First-principles data

Compound	Symmetry	Method	Result
Sc<sub>10</sub>Ge<sub>3</sub>Sb<sub>3</sub>	P-62m	the Boltzmann equation for a metal (r2SCAN, scaled by Ziman's formula, with PBEsol's spin-orbit correction)	electrical resistivity due to phonon scattering at 77 K in the Ziman approximation, using r2SCAN with any correction for spin-orbit interaction 10.43 μΩ·cm
Gd<sub>3</sub>YO<sub>6</sub>	R-3	r²SCAN	thermal-conductivity-weighted median phonon mean free path at 300 K from r2SCAN BTE calculations 111.3 nm; four-phonon scattering fraction for heat-carrying modes at 300 K from the Boltzmann transport equation with r2SCAN 2.6 %